Compound & Case & Theory & Remark & Result \\
\hline
Se-substituted two-Si-backed N dangling bond in the interface region of Si$_3$N$_4$ on polar Al$_{0.25}$Ga$_{0.75}$N surfaces & interface 2, Al$_{0.25}$Ga$_{0.75}$N (000$\bar{1}$) (N face)/amorphous Si$_3$N$_4$, d = 1.8 Å into the Si$_3$N$_4$ & r²SCAN & one site in one model; one charge is only metastable; the glass itself may hold the carrier; the same calculation in HSE06 missed its lab check & +2/+1 trap level above the Al$_{0.25}$Ga$_{0.75}$N valence band edge 0.01 eV \\
an O vacancy with added H near the interface of Al2O3 on Al0.25Ga0.75N(0001) & 0.8 Å into the amorphous Al2O3 from interface 1, the Ga face, (0001), of Al0.25Ga0.75N against Al2O3 & TASK & one site in one model; one charge is only metastable; the passivant doesn't stay bonded at the defect; the same calculation in HSE06 missed its lab check & +2/+1 trap level above the Al$_{0.25}$Ga$_{0.75}$N valence band edge -0.41 eV \\
Ga dangling bond (backed by three N) with the Ga replaced by Ge, near the interface of SiO$_2$ on the polar faces of Al$_{0.25}$Ga$_{0.75}$N & 0.5 Å from interface 1 on the Al$_{0.25}$Ga$_{0.75}$N side, metal-face Al$_{0.25}$Ga$_{0.75}$N(0001) in contact with SiO$_2$ & r²SCAN & one site in one model; one charge is only metastable; includes a wider rearrangement of the stack; the carrier is trapped on other atoms nearby; the same calculation in HSE06 missed its lab check & 0/-1 trap level above the Al$_{0.25}$Ga$_{0.75}$N valence band edge 3.26 eV \\